First-principles data

crystal	symmetry	system	functional	remark	result
TlRbS	P3m1, trigonal	(11-20) facet, film thickness 8.6 Å	DFT-r2SCAN	-	ionization energy 3.62 eV
PrPd2Si2	I4/mmm	(100) surface, 4.1 Å film	PBEsol+SOC	not the ground state	specific surface energy 1.57 J/m2